[r2SCAN] a-InGaO (In:Ga = 2:1), O atom (bonded to 3 In; 2.92 Å from the defect) at interstitial H (charge +1; as a hydroxyl; nearest metals Ga at 2.5 Å, In at 2.7 Å, In at 2.8 Å, Ga at 3.1 Å and In at 3.1 Å) (remark: not checked against measurements; a learned potential made the glass; includes a lasting rearrangement of the glass; without the cell's charged background, about 0.2 eV higher per unit of positive charge; with the core hole its sign may differ): initial-state O 1s binding-energy shift (relative to its element's mean in the defect-free film) = -0.13 eV, initial-state O 1s binding-energy shift (relative to the same atom without the defect) = -0.01 eV